DFT results

1. orthorhombic Bi2Se3 [Immm]: r2SCAN+rVV10 formation enthalpy -0.36 eV atom⁻¹; vs measured: Bi2Se3 (R-3m): formation enthalpy = -140.2 kJ/mol (298 K)